DFT results

| Formula | System | Functional | Remark | d_O-Mo [angstrom] | Accepted H-bond length (H···acceptor, O donor) [angstrom] | z coordinate relative to the highest non-hydrogen atom of the slab without adsorbate [angstrom] |
|---|---|---|---|---|---|---|
| Si(111) surface with each topmost Si atom capped by one OH | O atom (in Cl2MoO2; bonded to Mo; accepting an H bond from O) of reacted MoO2Cl2 (split into Cl2MoO (on O) and O (on Si)), coverage 0.87 per nm² | r2SCAN+rVV10 | an idealized termination; other products may be lower | 1.67 | 1.83 | 1.1 |